{"formula": "intermetallic Ca2IrZn3", "sg": "#194", "xc": "r2SCAN meta-GGA", "spectral width of the indefinite-permittivity range [eV]": 0.00, "avg. Im ε_inter for λ from 800 to 2500 nm": 37}
{"formula": "Rb5Au2Te (rubidium gold telluride)", "sg": "#140", "xc": "r2SCAN meta-GGA", "spectral width of the indefinite-permittivity range [eV]": 0.00, "avg. Im ε_inter for λ from 800 to 2500 nm": 1.5}
{"formula": "intermetallic Sr2Pd5In4", "sg": "#69", "xc": "r2SCAN meta-GGA", "spectral width of the indefinite-permittivity range [eV]": 0.00, "avg. Im ε_inter for λ from 800 to 2500 nm": 42}
{"formula": "intermetallic Sr8Pd3Pt2", "sg": "#65", "xc": "r2SCAN meta-GGA", "spectral width of the indefinite-permittivity range [eV]": 0.00, "avg. Im ε_inter for λ from 800 to 2500 nm": 31}
{"formula": "intermetallic La5Ni2Ga", "sg": "#140", "xc": "r2SCAN meta-GGA", "spectral width of the indefinite-permittivity range [eV]": 0.00, "avg. Im ε_inter for λ from 800 to 2500 nm": 57}
{"formula": "CaRh2B2N", "sg": "#139", "xc": "r2SCAN meta-GGA", "spectral width of the indefinite-permittivity range [eV]": 0.24, "avg. Im ε_inter for λ from 800 to 2500 nm": 12}
{"formula": "Hf2AsS2", "sg": "#166", "xc": "r2SCAN+rVV10", "spectral width of the indefinite-permittivity range [eV]": 0.56, "avg. Im ε_inter for λ from 800 to 2500 nm": 7.8}
{"formula": "Li3AgHg", "sg": "C2/c", "xc": "r2SCAN meta-GGA", "spectral width of the indefinite-permittivity range [eV]": 0.00, "avg. Im ε_inter for λ from 800 to 2500 nm": 29}